Computed values

- NaTaAs2 in No. 122: TASK (remark: doubtful) hole mass (harmonic mean over directions) 0.740 m_e
- BaMnWO6 in P312: rMGGAC hole mass (harmonic mean over directions) 1.887 m_e, largest spin moment on one atom 2.920 μB
- GaScGe2O7 in C2: LDA (remark: doubtful) hole mass (harmonic mean over directions) 1.457 m_e
- GaAl2BSb4 in No. 6: LDA hole mass (harmonic mean over directions) 0.138 m_e
- Al3InPAsSb2 in No. 38: r2SCAN+D3(BJ) hole mass (harmonic mean over directions) 0.218 m_e
- RbCsCd2As2 in No. 164: TASK hole mass (harmonic mean over directions) 0.112 m_e
- NH4At in No. 44: r2SCAN+D3(BJ) hole mass (harmonic mean over directions) 1.991 m_e
- KPH2 in No. 44: r2SCAN hole mass (harmonic mean over directions) 0.740 m_e
- KIrSe2 in No. 164: GAM hole mass (harmonic mean over directions) 1.074 m_e, shear modulus (Hill average) 30.55 GPa, Young's modulus (Hill average) 76.55 GPa, elastic constant C11 115.2 GPa, elastic constant C12 34.66 GPa
- Cd3HgZn2Te5Se in No. 8: PBEsol hole mass (harmonic mean over directions) 0.109 m_e, shear modulus (Hill average) 16.82 GPa, Young's modulus (Hill average) 44.90 GPa, highest zone-centre vibration of the computed cell 195.5 cm⁻¹, energy of mixing from Cd3HgZn2Te6 and Cd3HgZn2Se6 in the Cm structure 7.386 meV/atom, Poisson's ratio (Hill average) 0.335
- Li2LaYTe4 in No. 10: PBEsol hole mass (harmonic mean over directions) 0.520 m_e, shear modulus (Hill average) 19.07 GPa, Young's modulus (Hill average) 48.35 GPa, Poisson's ratio (Hill average) 0.268, longitudinal speed of sound in a polycrystal 3.335 km/s, transverse speed of sound in a polycrystal 1.879 km/s
- InSe3 in No. 1: optB86b-vdW (remark: doubtful) hole mass (harmonic mean over directions) 0.884 m_e
- MgZnSn2Se3Te in No. 8: HSE06 hole mass (harmonic mean over directions) 0.288 m_e
- K4Ta3NbO12 in No. 229: r2SCAN (remark: doubtful) hole mass (harmonic mean over directions) 1.476 m_e
- SrAg2Se2 in I4/mmm: PBEsol (remark: doubtful) hole mass (harmonic mean over directions) 0.800 m_e
- XeCl2 in I4/mmm: rVV10 (remark: doubtful) hole mass (harmonic mean over directions) 7.626 m_e
- LiCuHgSiS4 in I-4: r2SCAN (remark: doubtful) hole mass (harmonic mean over directions) 3.470 m_e
- Ga3Al2N4P in No. 8: mBJ (remark: doubtful) hole mass (harmonic mean over directions) 0.445 m_e
- Ti3Pt3Ge2Si in No. 119: LDA (VWN) hole mass (harmonic mean over directions) 0.680 m_e
- In3GaTeSe2S in No. 8: r2SCAN+D3(BJ) hole mass (harmonic mean over directions) 0.390 m_e, highest zone-centre vibration of the computed cell 278.2 cm⁻¹, energy of mixing from In4TeSe2S and Ga4TeSe2S in the Cm structure 31.51 meV/atom
- Ba2SrO3 in No. 63: PBEsol (remark: doubtful) hole mass (harmonic mean over directions) 1.153 m_e
- Ba2LaAsO6 in No. 225: PBEsol (remark: doubtful) hole mass (harmonic mean over directions) 1.642 m_e
- Zn3TeO2 in Cmc21: PBEsol hole mass (harmonic mean over directions) 0.694 m_e, shear modulus (Hill average) 30.49 GPa, Young's modulus (Hill average) 83.04 GPa, highest zone-centre vibration of the computed cell 470.2 cm⁻¹, energy of mixing from ZnO and ZnTe in the P63mc structure 123.1 meV/atom, Poisson's ratio (Hill average) 0.362
- KRbBi2S4 in No. 5: r2SCAN hole mass (harmonic mean over directions) 2.100 m_e